- tetragonal scandium telluride (Sc8Te) [I4/mmm]: r2SCAN 450 nm reflectance 43 %, 550 nm reflectance 49 %, 633 nm reflectance 52 %, 650 nm reflectance 53 %
- cubic Sr-Zn compound SrZn [Pm-3m]: r2SCAN 450 nm reflectance 63 %, 550 nm reflectance 62 %, 633 nm reflectance 61 %, 650 nm reflectance 60 %
- tetragonal Ta-Nb-Au compound Ta4Nb5Au [P4/mmm]: r2SCAN 450 nm reflectance 49 %, 550 nm reflectance 55 %, 633 nm reflectance 62 %, 650 nm reflectance 64 %
- tetragonal Pd-Pt compound Pd3Pt [I4/mmm]: r2SCAN 450 nm reflectance 68 %, 550 nm reflectance 72 %, 633 nm reflectance 75 %, 650 nm reflectance 76 %
- Y8NiSe3S4 [R-3m]: r2SCAN 450 nm reflectance 22 %, 550 nm reflectance 29 %, 633 nm reflectance 41 %, 650 nm reflectance 44 %
- BaSrIn2Sn2 [P63/mmc]: r2SCAN 450 nm reflectance 49 %, 550 nm reflectance 49 %, 633 nm reflectance 48 %, 650 nm reflectance 48 %
- tetragonal Hf-Rh-In compound Hf2RhIn [P4/mmm]: r2SCAN 450 nm reflectance 47 %, 550 nm reflectance 49 %, 633 nm reflectance 51 %, 650 nm reflectance 51 %
- Ba2SrMg2In2 [R-3m]: r2SCAN 450 nm reflectance 51 %, 550 nm reflectance 56 %, 633 nm reflectance 59 %, 650 nm reflectance 59 %
- tetragonal barium zinc aluminum silicide (BaZn2AlSi) [I4mm]: r2SCAN 450 nm reflectance 55 %, 550 nm reflectance 51 %, 633 nm reflectance 47 %, 650 nm reflectance 46 %
- orthorhombic lanthanum gallium germanide (La2Ga3Ge4) [Cmce]: r2SCAN 450 nm reflectance 64 %, 550 nm reflectance 64 %, 633 nm reflectance 64 %, 650 nm reflectance 64 %
- orthorhombic Sr-Ni-Cu compound SrNiCu3 [Cmcm]: r2SCAN 450 nm reflectance 50 %, 550 nm reflectance 58 %, 633 nm reflectance 60 %, 650 nm reflectance 60 %
- SrMg4Ir2 [P42/mnm]: r2SCAN 450 nm reflectance 55 %, 550 nm reflectance 57 %, 633 nm reflectance 56 %, 650 nm reflectance 57 %
- Sr3Ag2Ga4 [C2/m]: r2SCAN 450 nm reflectance 48 %, 550 nm reflectance 62 %, 633 nm reflectance 67 %, 650 nm reflectance 67 %
- rhombohedral ordered Ga0.5Al0.5O [R-3m]: r2SCAN 450 nm reflectance 47 %, 550 nm reflectance 45 %, 633 nm reflectance 36 %, 650 nm reflectance 35 %
- cubic Y-Sc-Cu compound YScCu4 [F-43m]: r2SCAN 450 nm reflectance 53 %, 550 nm reflectance 51 %, 633 nm reflectance 51 %, 650 nm reflectance 52 %
- YPb3 [Pm-3m]: r2SCAN 450 nm reflectance 68 %, 550 nm reflectance 71 %, 633 nm reflectance 74 %, 650 nm reflectance 75 %